A neutral Mg antisite on the Be site (Mg_{Be}) (site 1 of 2) in rhombohedral Mg2BeCdS4 (space group R3m, no. 160) (64-atom cell) was studied in rev-vdW-DF2, where its theoretical maximum bandgap in the neighbourhood of the Fermi energy equals 2.102 eV and its theoretical HOMO-LUMO gap equals 2.102 eV.
tetragonal Rb2CuAuCl2Br4 (space group I4/mmm, no. 139) was studied in HISS, where its theoretical min. direct gap equals 1.187 eV and its hole effective mass (harmonic mean over directions) equals 0.325 m0.
A neutral Se monovacancy (V_{Se}) (next to 3 Mo) in orthorhombic Mo3ReS4Se4 (space group Pmm2, no. 25) (24-atom cell) was studied in GFN1-xTB (tight binding) (remark: doubtful: it relaxed to a cell whose proportions differ from the given one's by over 8%), where its average DOS within approximately ±0.4 eV of the Fermi level equals 0.399 states/eV per atom.
Within HSEsol, a (11-20)-oriented surface of trigonal RbScHgBr6 (space group P312, no. 149) (14.1 Å film) is found to have an electron affinity χ of 4.19 eV.
A (010)-oriented surface of monoclinic Sn3GeSi2 (space group Cm, no. 8) (6.4 Å film, hydrogen-capped) was studied in HSE06 hybrid DFT, where its theoretical min. direct gap equals 1.870 eV.
orthorhombic RhGeO4 (space group Cmmm, no. 65) was studied in DFT (PBEsol), where its θD from elastic constants equals 626.7 K.
A (100)-oriented surface of tetragonal NbNiSi2 (space group P4/nmm, no. 129) (8.9 Å film) was studied in WC (remark: doubtful: it includes the strain energy of another functional's geometry), where its surface energy equals 2.50 J/m2.
Within rVV10, S substituting for Cl (site 3 of 3) in ReCl3 (space group R-3m) (1 in 18) is found to have a total magnetization of the cell of 1 μB and a maximum local spin moment of 0.322 μB.
orthorhombic LiCe2O3H (space group Immm, no. 71) was studied in SevenNet-0 (machine-learned potential), where its cell volume per atom equals 11.7 Å^3/atom.
A Ni-on-Pt substitution (Ni_{Pt}) in hexagonal YPt2Ge (space group P63/mmc, no. 194) (1 in 16) was studied in HSE06 hybrid DFT, where its average DOS within approximately ±0.4 eV of the Fermi level equals 0.290 states/eV per atom.
A Mg-on-Pt substitution (Mg_{Pt}) in Cr3Si-type Ti3Pt (1 in 8) was studied in DFT (PBEsol), where its substitutional energy equals 3.59 eV.
Within DFT (PBEsol), BaPd2InAl (space group P4/nmm) is found to have a cell volume per atom of 22.1 Å^3/atom.
A (110)-oriented surface of tetragonal YAu4Sn (space group P4/mmm, no. 123) (10.3 Å film) was studied in HSEsol, where its work function Φ equals 4.16 eV.
Within r2SCAN meta-GGA, a neutral Fe-on-Sc antisite in ScTaFe4 (space group F-43m) (24-atom cell) is found to have an average outward displacement of the defect's nearest neighbors of -0.038 Å and a largest host-atom relaxation distance of 0.102 Å.
Within HSE03, a neutral Mg monovacancy (V_{Mg}) (next to 10 Mg and 2 Y) in hexagonal Mg14YMn (space group P-6m2, no. 187) (32-atom cell) is found to have an average DOS within approximately ±0.4 eV of the Fermi level of 0.453 states/eV per atom, a spin polarization near the Fermi level of -3.43 % and a total magnetization of the cell of 9.406 μB.
Within HSE06 hybrid DFT, a (110)-oriented surface of orthorhombic MgVO3 (space group Cmcm, no. 63) (18.6 Å film) is found to have a mean distance to the closest neighbouring atom of 1.795 Å, a distance between the top and bottom atomic planes of the slab of 17.30 Å and a separation of the closest pair of atoms of 1.631 Å.
Within HSE06 hybrid DFT, Rb2PdCl4F2 (space group C2/m) is found to have a theoretical maximum bandgap in the neighbourhood of the Fermi energy of 2.653 eV and a theoretical HOMO-LUMO gap of 2.653 eV.
monoclinic Nb2MoSe6 (space group C2/m, no. 12) was studied in r2SCAN+D3(BJ) (remark: doubtful: the k-mesh, or the interpolation on it, may be too coarse), where its average DOS within approximately ±0.2 eV of the Fermi level equals 0.285 states/eV per atom.
monoclinic Cs3SnSb3 (space group Cm, no. 8) was studied in PET-MAD-S 1.6 (machine-learned potential), where its cell volume per atom equals 45.1 Å^3/atom.
Within r2SCANh, a S-on-As substitution (S_{As}) (site 1 of 2) in monoclinic ordered In0.125Al0.875P0.75As0.25 (space group Cm, no. 8) (1 in 4) (remark: doubtful) is found to have a total magnetization of the cell of 0.000 μB and a maximum local spin moment of 0.000 μB.
Within r2SCAN meta-GGA, a P-on-O substitution (P_{O}) in tetragonal Ba2OTe (space group P4/nmm, no. 129) (1 in 8) is found to have a substitutional energy of 5.86 eV.
A (100)-oriented surface of tetragonal PuOBr (space group P4/nmm, no. 129) (6.1 Å film) was studied in DFT (PBEsol), where its maximum local spin moment equals 4.312 μB.
Within DFT (PBEsol), a (010)-oriented surface of monoclinic TlHfS2F (space group P21/m, no. 11) (5.5 Å film) is found to have an ionization energy of 5.43 eV.
Within MACE-MPA-0 (machine-learned potential), a neutral Pt monovacancy (V_{Pt}) in rhombohedral PtPd3Al3Ge (space group R3, no. 146) (32-atom cell, from the pure elements) is found to have a formation enthalpy of 2.37 eV.